Q: What does r2SCAN+rVV10 give for GaN with 4.17% cation-site Gd doping in the layered-hexagonal (h-BN-type) phase, layers held planar (relaxed lattice parameters and positions (zero stress), one Ga46Gd2N48 SQS, no configurational averaging) (remark: not checked against measurements)?
A: The cell length a is 3.334 Å and the c-axis lattice constant is 4.717 Å.